First-principles data

## TiTe₂, nanosheet
PBE+D3(BJ) results
lattice constant a: 3.667 Å
mean distance to the nearest neighbour: 2.757 Å
height between the outermost atoms: 3.533 Å

## Hf₄CN₃ (space group C2/m)
r2SCAN meta-GGA results
density: 13.59 g/cm³
mean distance to the nearest neighbour: 2.255 Å
lattice constant a: 10.66 Å
lattice constant b: 3.212 Å
lattice constant c: 5.564 Å
β of the conventional cell: 99.97 °

## NbTaHfC₃ (space group P3m1)
WC results
computed band gap: 0.0 eV

## NbTaSrLi₂O₇ (space group P4/mmm), (2,2) superlattice
DFT-LDA results
formation energy: -3.1 eV per atom

## rutile VO₂ (space group P4₂/mnm)
DFT-LDA results
remark: doubtful: it includes the strain energy of another functional's geometry
formation energy: -2.7 eV per atom
experimental value: formation enthalpy -713 kJ/mol (tetragonal)

## Al2NP (space group R3m)
MACE-MPA-0 (machine-learned potential) results
bulk modulus: 113 GPa

## Ba2ZrSnO6 (space group P4/mmm)
DFT-LDA results
remark: doubtful: it includes the strain energy of another functional's geometry
formation energy: -3.1 eV per atom

## Cu₂Ni₂RhCo (space group Pmm2), (1,1) superlattice
PET-OMat-S (machine-learned potential) results
shear modulus (Hill average): 71.93 GPa
Young's modulus (Hill average): 190.6 GPa
Poisson's ratio (Hill average): 0.325
longitudinal speed of sound in a polycrystal: 5.391 km/s
transverse speed of sound in a polycrystal: 2.745 km/s
elastic Debye temperature: 402.5 K

## SnSTe, nanosheet, 180°-twisted bilayer, Te-on-S stacking
DFT-LDA results
density of states within about 0.2 eV of the Fermi level: 0.390 states/eV per atom

## MoTe₂, nanosheet, bilayer, 0° twist, Te atop Te
DFT (PBEsol) results
ionization energy: 4.9 eV

## Pb₂Sn₂S₂SeTe (space group Pm), (2,2) superlattice
PET-OMat-S (machine-learned potential) results
bulk modulus: 27 GPa

## ScHgInC2 (space group P-4m2)
MACE-MPA-0 (machine-learned potential) results
volume: 18 Å³ per atom

## GeZrO₄ (space group Pc)
DFT (PBEsol) results
remark: doubtful
hole mass (harmonic mean over directions): 3.040 m_e

## Ge₂SbBiSe₅, nanosheet, bilayer, 0° twist, Se atop Se
HSE06 hybrid DFT results
computed band gap: 0.9 eV

## BeSiCS, sheet, two layers, parallel, S over Be
PBE+D3 results
remark: doubtful: the gap is so narrow that the bands may be crossed or inverted
computed band gap: 0.1 eV

## SnCsClIBr (space group P4/mmm), (1,1) superlattice
MS2 results
remark: doubtful: the gap is so narrow that the bands may be inverted
hole mass (harmonic mean over directions): 0.034 m_e